First-principles data

compound, theory, remark, d(Cu–I) of the broken bond in the product [angstrom], Mayer bond order (MBO) of the cleaved Cu–I bond in the product, new Cu–Si bond length in the product [angstrom], Mayer bond order between the newly bonded Cu and Si atoms in the product, new Si–I bond length in the product [angstrom], Mayer bond order between the newly bonded Si and I atoms in the product
gas-phase insertion pathway from CuI + SiF2 to Cu(SiF2I), ωB97X-D3(BJ), "a species has a lower, rearranged form", 3.87, 0.06, 2.24, 1.04, 2.44, 1.12